Computed values

formula  space group  method  resistivity × MFP, worst axis [×10⁻¹⁶ Ω m²]
BaMg2Ga  Cmcm  r2SCAN  29.5
rhombohedral LaNi2Ir  #166  r2SCAN  43.1